DFT results

Calculations on the reaction Hf(NMe2)4 → Hf(NMe2)3* + NMe2* (Hf(NMe2)4 = tetrakis(dimethylamido)hafnium) at a full inhibitor layer of N,N-dimethylaniline (bound by PhNMe2 → C8H10N* + ½ H2; 1.9 per nm²) on Ru (0001), bare (1.57 nm² cell, gas at 10 Pa) with transition-state theory on r2SCAN+rVV10 (remark: not checked against measurements; from a constrained structure, not a true saddle; the inhibitors move aside, over an unknown barrier; with estimated vibrations) yield a log10 of the prefactor of the reaction from the adsorbed state in s⁻¹ (250 °C) of 8.6 and a log10 of the rate constant of the reaction from the adsorbed state in s⁻¹ (250 °C) of -9.8. With transition-state theory on r2SCAN+rVV10, we obtain for the reaction O-H* + GeH4 → O-GeH3* + H2 on dried a-SiO$_2$ with strained, exposed Si sites and 1.4 free OH/nm² (1.45 nm² cell, gas at 10 Pa) (remark: this method missed its lab check on sticking probabilities; one patch of a glass that a learned potential made; the slab has a lower form; with estimated vibrations) a log10 of the prefactor of the reaction from the adsorbed state in s⁻¹ (250 °C) of 11.0 and a log10 of the rate constant of the reaction from the adsorbed state in s⁻¹ (250 °C) of -6.5. With transition-state theory on r2SCAN+rVV10, we obtain for the reaction HfCp(NMe2)3 → Hf(C5H5)(NMe2)2* + NMe2* (HfCp(NMe2)3 = (cyclopentadienyl)tris(dimethylamido)hafnium) at a full inhibitor layer of acetic acid (bound by AcOH → C2H3O2* + ½ H2; 7.4 per nm²), less one molecule per cell, on bare W(110) (1.48 nm² cell, gas at 10 Pa) (remark: not checked against measurements; from a constrained structure, not a true saddle; the inhibitors move aside, over an unknown barrier; with estimated vibrations) a log10 of the prefactor of the reaction from the adsorbed state in s⁻¹ (250 °C) of 8.2 and a log10 of the rate constant of the reaction from the adsorbed state in s⁻¹ (250 °C) of -38.6. With transition-state theory on r2SCAN+rVV10, we obtain for the reaction [C5H7O2]* + Mo(NMe2)4 → NMe2* + [C5H7O2]Mo(NMe2)3* (Mo(NMe2)4 = tetrakis(dimethylamido)molybdenum) at a full inhibitor layer of acetylacetone (enol) (bound by Hacac → C5H7O2* + ½ H2; 3.3 per nm²) on Mo (110), bare (1.54 nm² cell, gas at 10 Pa) (remark: not checked against measurements; from a constrained structure, not a true saddle; with estimated vibrations) a log10 of the prefactor of the reaction from the adsorbed state in s⁻¹ (250 °C) of 9.4 and a log10 of the rate constant of the reaction from the adsorbed state in s⁻¹ (250 °C) of -32.9. With transition-state theory on r2SCAN+rVV10, we obtain for the reaction N-[C2H6ClSi]* + HfCl4 → N-HfCl3* + [C2H6ClSi]Cl at a full inhibitor layer of dichlorodimethylsilane (bound by SiMe2Cl2 + H* → SiC2H6Cl* + HCl; 2.6 per nm²) on a-Si$_3$N$_4$ with 4.3 NH$_2$/nm² and 4.3 NH/nm² (1.16 nm² cell, gas at 10 Pa) (remark: not checked against measurements; a higher saddle may lie on the way; its edge-sharing tetrahedra may be unusually reactive; one patch of a glass that a learned potential made; the slab has a lower form; with estimated vibrations) a log10 of the prefactor of the reaction from the adsorbed state in s⁻¹ (250 °C) of 13.1 and a log10 of the rate constant of the reaction from the adsorbed state in s⁻¹ (250 °C) of -17.8. With transition-state theory on r2SCAN+rVV10, we obtain for the reaction Ge2H6 → GeH3* + GeH3* on Ge(100)-(2×1), with one H on each dimer atom (1.28 nm² cell, gas at 10 Pa) (remark: this method missed its lab check on sticking probabilities; with estimated vibrations) a log10 of the prefactor of the reaction from the adsorbed state in s⁻¹ (250 °C) of 12.3 and a log10 of the rate constant of the reaction from the adsorbed state in s⁻¹ (250 °C) of -11.7. With transition-state theory on r2SCAN+rVV10, we obtain for the reaction Ru(PhEt)(Et-chd·H)* + H2 → RuH(PhEt)(Et-chd·H)* + H* (with that H on an atom that held the fragment) on Cu2O(100) with 5.6 bridging OH per nm² (a model of copper's native oxide), carrying the product of O-H* + Ru(PhEt)(Et-chd) → O-Ru(PhEt)(Et-chd·H)* (1.43 nm² cell, gas at 10 Pa) (remark: not checked against measurements; a lower path may exist; with estimated vibrations) a log10 of the prefactor of the reaction from the adsorbed state in s⁻¹ (250 °C) of 11.4 and a log10 of the rate constant of the reaction from the adsorbed state in s⁻¹ (250 °C) of -0.8. With transition-state theory on r2SCAN+rVV10, we obtain for the reaction Mo(CO)5* + H2 → Mo(CO)4(H2)* + CO on amorphous Ta₂O₅ surface model with OH at 4.7 nm⁻² and a bound Mo(CO)₅ species produced from Mo(CO)₆ with loss of CO (1.27 nm² supercell, gas pressure 10 Pa) (remark: not checked against measurements; one patch of a glass that a learned potential made; the adsorbed and transition states count from slightly different forms of the surface; the ligand could probably leave far faster unaided; the reference surface relaxed to a lower form; the saddle may be that of another motion; the slab has a lower form) a log10 of the prefactor of the reaction from the adsorbed state in s⁻¹ (250 °C) of 13.5 and a log10 of the rate constant of the reaction from the adsorbed state in s⁻¹ (250 °C) of 3.2. Calculations on the reaction butanal → C4H7O* + H* (by C-H scission) on TiN(111), with a full layer of O in the places of the next N, and H on one O in three (0.93 nm² cell, gas at 10 Pa) with transition-state theory on r2SCAN+rVV10 (remark: this method missed its lab check on sticking probabilities; a lower path may exist; with estimated vibrations) yield a log10 of the prefactor of the reaction from the adsorbed state in s⁻¹ (250 °C) of 11.6 and a log10 of the rate constant of the reaction from the adsorbed state in s⁻¹ (250 °C) of -22.1. With transition-state theory on r2SCAN+rVV10, we obtain for the reaction MoCl5 → MoCl4* + Cl* at a full inhibitor layer of acetic acid (bound by AcOH + OH* → C2H3O2* + H2O; 5.4 per nm²), less one molecule per cell, on amorphous Al$_2$O$_3$ surface bearing 7.2 OH groups per nm² (1.11 nm² cell, gas at 10 Pa) (remark: not checked against measurements; a structure isn't fully relaxed; from a constrained structure, not a true saddle; one patch of a glass that a learned potential made; the reference layer relaxed to a lower form; the slab has a lower form; with estimated vibrations) a log10 of the prefactor of the reaction from the adsorbed state in s⁻¹ (400 °C) of 13.2 and a log10 of the rate constant of the reaction from the adsorbed state in s⁻¹ (400 °C) of -7.5. With transition-state theory on r2SCAN+rVV10, we obtain for the reaction MoCp2H2 → C10H11Mo* + H* (by C-H scission; MoCp2H2 = bis(cyclopentadienyl)dihydridomolybdenum) on Cu (111), bare (0.88 nm² cell, gas at 10 Pa) (remark: this method missed its lab check on sticking probabilities; with estimated vibrations) a log10 of the prefactor of the reaction from the adsorbed state in s⁻¹ (250 °C) of 12.6 and a log10 of the rate constant of the reaction from the adsorbed state in s⁻¹ (250 °C) of 7.2. With transition-state theory on r2SCAN+rVV10, we obtain for the reaction Ru(tmm)(CO)3 → Ru(tmm)(CO)2* + CO* (Ru(tmm)(CO)3 = tricarbonyl(trimethylenemethane)ruthenium) at a full inhibitor layer of butanethiol (bound by BuSH → C4H9S* + ½ H2; 6.1 per nm²) on Co (0001), bare (1.47 nm² cell, gas at 10 Pa) (remark: not checked against measurements; from a constrained structure, not a true saddle; other bonds change too; the inhibitors move aside, over an unknown barrier; the top may be a constrained point on the way into the layer; with estimated vibrations) a log10 of the prefactor of the reaction from the adsorbed state in s⁻¹ (250 °C) of 12.5 and a log10 of the rate constant of the reaction from the adsorbed state in s⁻¹ (250 °C) of -51.3. Calculations on the reaction MoCl5 → MoCl4* + Cl* (opening one of the surface's Si-Si bonds) on H-capped silicon (100)-(2×1) surface, one H on each atom of the dimers (1.18 nm² cell, gas at 10 Pa) with transition-state theory on r2SCAN+rVV10 (remark: this method missed its lab check on sticking probabilities; a lower path may exist; with estimated vibrations) yield a log10 of the prefactor of the reaction from the adsorbed state in s⁻¹ (250 °C) of 12.0 and a log10 of the rate constant of the reaction from the adsorbed state in s⁻¹ (250 °C) of 1.0. With transition-state theory on r2SCAN+rVV10, we obtain for the reaction MoCl5 → MoCl4* + Cl* at a full inhibitor layer of acetic acid (bound by AcOH + OH* → C2H3O2* + H2O; 5.7 per nm²) on OH-terminated wz-CoO(0001), 5.7 bridge-bonded OH per nm², a model for cobalt's native oxide (1.40 nm² cell, gas at 10 Pa) (remark: not checked against measurements; a higher saddle may lie on the way; from a constrained structure, not a true saddle; its electronic state is in doubt; the adsorbed precursor is ionized, so this holds only at about one per cell; the constraint may raise the top; with estimated vibrations) a log10 of the prefactor of the reaction from the adsorbed state in s⁻¹ (400 °C) of 12.1 and a log10 of the rate constant of the reaction from the adsorbed state in s⁻¹ (400 °C) of -5.9. Calculations on the reaction O-H* + Hf(MeCp)2Me(OMe) → O-Hf(MeCp)2(OMe)* + CH4 (Hf(MeCp)2Me(OMe) = methoxo(methyl)bis(methylcyclopentadienyl)hafnium) at a full inhibitor layer of trimethoxy(propyl)silane (bound by Si(nPr)(OMe)3 + H* → SiC5H13O2* + CH4O; 2.5 per nm²) on amorphous HfO$_2$ surface bearing 6.7 OH groups per nm² (1.19 nm² cell, gas at 10 Pa) with transition-state theory on r2SCAN+rVV10 (remark: not checked against measurements; from a constrained structure, not a true saddle; one patch of a glass that a learned potential made; with estimated vibrations) yield a log10 of the prefactor of the reaction from the adsorbed state in s⁻¹ (250 °C) of 10.1 and a log10 of the rate constant of the reaction from the adsorbed state in s⁻¹ (250 °C) of -34.4. Calculations on the reaction O-[C3H9Si]* + Hf(NMe2)4 → O-Hf(NMe2)3* + [C3H9Si]NMe2 (Hf(NMe2)4 = tetrakis(dimethylamido)hafnium) at a full inhibitor layer of (dimethylamino)trimethylsilane (bound by SiMe3(NMe2) + H* → SiC3H9* + C2H7N; 2.7 per nm²) on model native oxide of Mo: a-MoO$_3$, 4.1 OH nm⁻² (1.46 nm² cell, gas at 10 Pa) with transition-state theory on r2SCAN+rVV10 (remark: not checked against measurements; a structure isn't fully relaxed; from a constrained structure, not a true saddle; one patch of a glass that a learned potential made; with estimated vibrations) yield a log10 of the prefactor of the reaction from the adsorbed state in s⁻¹ (250 °C) of 11.8 and a log10 of the rate constant of the reaction from the adsorbed state in s⁻¹ (250 °C) of -9.9. With transition-state theory on r2SCAN+rVV10, we obtain for the reaction HfCpCl3 → Hf(C5H5)Cl2* + Cl* (HfCpCl3 = trichloro(cyclopentadienyl)hafnium) on W native oxide, modeled as a-WO$_3$ with 4.1 OH/nm² (1.46 nm² cell, gas at 10 Pa) (remark: this method missed its lab check on sticking probabilities; one patch of a glass that a learned potential made; with estimated vibrations) a log10 of the prefactor of the reaction from the adsorbed state in s⁻¹ (250 °C) of 11.5 and a log10 of the rate constant of the reaction from the adsorbed state in s⁻¹ (250 °C) of 0.2. With transition-state theory on r2SCAN+rVV10, we obtain for the reaction aniline → C6H6N* + H* (by C-H scission) on bare Pnma-NiSi(010) (b < a, c) (1.13 nm² cell, gas at 10 Pa) (remark: this method missed its lab check on sticking probabilities; the slab has a lower form; with estimated vibrations) a log10 of the prefactor of the reaction from the adsorbed state in s⁻¹ (250 °C) of 12.9 and a log10 of the rate constant of the reaction from the adsorbed state in s⁻¹ (250 °C) of 1.0.